AlN in the NaCl (B1) structure containing 16.7% indium and 16.7% gadolinium on the metal sites, relaxed lattice parameters and positions (zero stress), one Al32In8Gd8N48 SQS, no configurational averaging | HSE06 on r2SCAN+rVV10 geometries (remark: not checked against measurements; 4f levels left out) | VBM relative to wurtzite, aligned at the anions: 0.56 eV | CBM relative to wurtzite CBM (aligned at the anions): 0.52 eV